DFT results

| crystal | space group | case | functional | isotropic ¹⁴N hyperfine coupling a [MHz] | axial ¹⁴N hyperfine coupling b (A∥ = a + 2b) [MHz] | quadrupole coupling eQVzz/h of ¹⁴N [MHz] | field-gradient asymmetry η | net spin on the atom (in its Voronoi cell) [electrons] | net s spin on the atom (in its PAW sphere) [electrons] |
|---|---|---|---|---|---|---|---|---|---|
| wurtzite AlN | P63mc | Hf on Al's site next to S on N's site, charge 0, spin 1, about C3v symmetry, nucleus: N with 4 Al at 1.93 to 1.96 Å and 1 Hf at 2.45 Å, 2.45 Å from the atom with the most spin | HSE06 | -1.37 | -0.56 | 0.50 | 0.00 | 0.057 | -0.001 |